DFT results

At the ωB97X-D3(BJ) level, the gas-phase ligand exchange Al(CH3CH(CH3)O)(CH3)2 + SiH2Cl2 → Al(CH3)2Cl + SiH2ClOCH(CH3)2 shows a Al-O distance (reacting bond in the first reactant) of 1.70 Å, a Al-O Mayer bond order (reacting bond in the first reactant) of 1.14, a Hirshfeld charge on the Al in the first reactant of 0.61 e, a Si-Cl distance (reacting bond in the second reactant) of 2.04 Å, a Si-Cl Mayer bond order (reacting bond in the second reactant) of 1.18 and a Hirshfeld charge on the Si in the second reactant of 0.35 e.